r²SCAN run on Re at the Σ9 symmetric tilt boundary with GB plane (114) and tilt axis [1-10] in bcc Mo, solute on the Mo site 2.1 Å away from the interface plane, boundary area of 0.84 nm² per solute atom (remark: this method missed its lab check) finished: E_seg relative to a substitutional site in bulk Mo (negative if bound) = -0.13 eV